Calculated properties

According to r2SCAN+rVV10 shifted to the HSE06 gap, triclinic InPSeS3 (#1) has a refractive index at 589 nm (at 10° from c) of 2.50, a refractive index at 589 nm (at 22° from b) of 2.57 and a refractive index at 589 nm (at 28° from a) of 2.61.